{"formula": "Ti2CO", "sg": "R-3m", "xc": "DFT-LDA", "density of states within about 0.2 eV of the Fermi energy [states/eV per atom]": 0.437, "mean Fermi speed [10⁵ m/s]": 4.482}
{"formula": "BiNi2LaSi", "sg": "I4mm", "case": "on the lattice of LaNi2SnSi", "xc": "r²SCAN", "density of states within about 0.2 eV of the Fermi energy [states/eV per atom]": 0.503}